{"compound": "Th2NBiS", "space_group": "#119", "method": "PBEsol", "V/N [Å³ per atom]": 24.4}
{"compound": "Cd2HgZnSe4", "space_group": "Amm2", "system": "neutral Hg vacancy, 32-atom cell, from the pure elements", "method": "optB86b-vdW", "remark": "doubtful: it includes the strain energy of another functional's geometry", "ΔEf [eV]": 1.79}